When C13H10F3NO2 [P-1, triclinic] is calculated with r2SCAN+rVV10, the mean Bader basin volume (C) is 8.3 Å³, the mean Bader basin volume (H) is 6.0 Å³, the mean Bader basin volume (O) is 15.8 Å³, the mean Bader basin volume (N) is 13.7 Å³ and the mean Bader basin volume (F) is 14.5 Å³.
We ran r²SCAN on MnAu4Bi [P4/mmm, tetragonal] and found that its mean Bader basin volume (Mn) is 11.2 Å³, its mean Bader basin volume (Au) is 20.5 Å³ and its mean Bader basin volume (Bi) is 22.6 Å³.
We ran r²SCAN on VMnP2 [Pmc21] and found that its mean Bader basin volume (V) is 9.5 Å³, its mean Bader basin volume (Mn) is 9.9 Å³ and its mean Bader basin volume (P) is 18.0 Å³.
We ran r²SCAN on CaIr2Ga2 [I4/mmm, tetragonal] and found that its mean Bader basin volume (Ca) is 13.4 Å³, its mean Bader basin volume (Ir) is 23.2 Å³ and its mean Bader basin volume (Ga) is 15.4 Å³.